DFT results

Crystal & Case & Functional & Shortest nonbonded distance from adsorbate Pt to surface F [Å] & Largest change in Pt-C bond length on adsorption [Å] \\
\hline
Pt(MeCp)Me3 adsorbed on β-Si3N4(0001) with 6.0 F and 6.0 NH per nm² & molecular adsorption, coverage 0.67 nm⁻² & r²SCAN+rVV10 & 3.45 & 0.020 \\